Calculated properties

Compound, Space group, Theory, Result
ZrFeCoSn, F-43m, r2SCAN, max. atomic-sphere spin moment m_s 1.90 Bohr magnetons
LaY2Sb2, P4/mbm, r²SCAN+rVV10, max. atomic-sphere spin moment m_s 0.19 Bohr magnetons; energy of the lowest competing magnetic order relative to the lowest altermagnetic order -9.8 meV per magnetic atom
Na2CaPuO4, P2/m, r²SCAN+U, max. atomic-sphere spin moment m_s 3.52 Bohr magnetons
C6H3FeN2O5, C2/c, r²SCAN+rVV10, max. atomic-sphere spin moment m_s 3.90 Bohr magnetons; energy of the lowest competing magnetic order relative to the lowest altermagnetic order -14 meV per magnetic atom